Simulation summary

- centrosymmetric orthorhombic HfO₂ (Pbcn), on a (111) polar-phase template at +3% epitaxial strain, each phase in its own minimum-energy orientation: r²SCAN+rVV10 (remark: not checked against measurements) relative energy (polar Pca2_1 film = 0) 26.5 meV per formula unit